PBEsol on HSE06 geometries gives the complex formed by an Y dopant on a Hf site and a Zr dopant on a Hf site in hafnium(IV) oxide (HfO$_{2}$) (space group Pca2$_{1}$, orthorhombic) (charge 0, spin 1/2, about C1 symmetry, nucleus: Hf with 7 O at 2.02 to 2.22 Å, 2.2 Å from the atom with the most spin) (remark: the electron may be partly the host's own; the isotropic part lacks core polarization) an isotropic component of the ¹⁷⁷Hf hyperfine tensor of -16.3 MHz and a dipolar ¹⁷⁷Hf hyperfine coupling constant T (A∥ = a$_{iso}$ + 2T) of -0.37 MHz.